At the DFT (r2SCAN) level, P substituting for Se (site 1 of 3) in HfSSe (P3m1) (1 in 12) (remark: doubtful) shows a net spin moment of the cell of 0.333 μB and a largest spin moment on one atom of 0.053 μB. At the DFT-PBEsol level, Sn substituting for P (next to 1 Al and 3 Ga) in Ga2AlP2Sb (P3m1) (1 in 8) (remark: doubtful: it includes the strain energy of another functional's geometry) shows a substitution energy of 1.43 eV. At the DFT-PBEsol level, a (110)-oriented Fe2PtCo surface (Pmmm) (6.3 Å film) shows a work function of 5.04 eV. At the DFT-PBE level, a (001)-oriented ScTaO4 surface (C2/m) (19.5 Å film) shows an electron affinity of 3.23 eV.